DFT results

Within rev-vdW-DF2, a neutral Mo-on-W antisite defect (next to 2 Se, 4 Te and 2 W) in monoclinic Mo1 Se4 Te4 W3 (Pm) (supercell of 24 atoms) is found to have a calculated occupied-unoccupied gap of 0.000 eV.

hexagonal Al1 C2 Cd1 Ti4 (P-6m2) was studied in DFT (PBEsol), where its atomic volume equals 14.1 Å³/atom.

Within vdW-DF-cx, the (001) surface plane of low cristobalite (SiO2) (7.1 Å thick) is found to have a calculated band-gap energy of 3.50 eV. In experiments on bulk SiO2 (amorphous, fused silica), the band gap is 9.0 eV (298 K).

Within DFT (PBEsol), a (101) film of Cu1 Th2 (thickness ~9 Å, Ag replacing the outermost Cu atoms) is found to have an electronic density of states near the Fermi level (within about 0.2 eV) of 1.344 states/eV per atom.

A Fe dopant on a Ru site in tetragonal Ru2 Si1 Zn1 (P4/mmm) (25% Fe-doped) was studied in DFT (PBEsol), where its length of lattice vector a equals 2.887 angstrom, its lattice parameter c equals 5.960 angstrom and its atomic volume change ΔΩ/Ω0 equals -2.388 %.

Within DFT-LDA, TaNbSe8 (P422) is found to have an electronic density of states at the Fermi level N(EF) of 0.258 states/eV per atom.

Within DFT (PBEsol), the (11-20) surface of GaAlN2 (P3m1) (9.4 Å film) is found to have a conduction band minimum below the vacuum level of 3.54 eV.

Within DFT-LDA, InGaS3 (R3c) is found to have a hole effective mass mh* harmonically averaged over directions of 0.593 m_e, an arithmetic mean of the Voigt and Reuss shear moduli of 28.30 GPa, a Young's modulus (Voigt–Reuss–Hill average) of 77.06 GPa, an elastic stiffness constant C11 of 149.9 GPa, an elastic stiffness constant C12 of 86.35 GPa and an elastic stiffness constant C13 of 58.10 GPa.

Within PBE+D3(BJ), GaS (P-6m2) is found to have a length of lattice vector a of 3.588 angstrom, a lattice parameter c of 15.34 angstrom, a theoretical density of 3.951 g/cm^3, an avg. NN distance rNN of 2.340 angstrom and an average interlayer distance d of 7.672 angstrom. In the lab, GaS (P63/mmc) shows a density of 3.864 g/cm³.

an orthorhombic Al1 Bi1 Ni1 Pd1(100) slab (Pmn2_1) (4.2 Å thick) was studied in DFT (PBE), where its avg. NN distance rNN equals 2.465 angstrom, its separation of the film's two opposite outermost atomic planes equals 2.370 angstrom and its smallest interatomic separation equals 2.354 angstrom.

Within r2SCAN meta-GGA, monoclinic As3 Ga4 In2 N3 (Cm) is found to have a calculated band-gap energy of 0.00 eV.

Within DFT-LDA, the (010) surface of Ag2CuAl (Cm) (5.9 Å film) is found to have a work function Φ of 4.40 eV.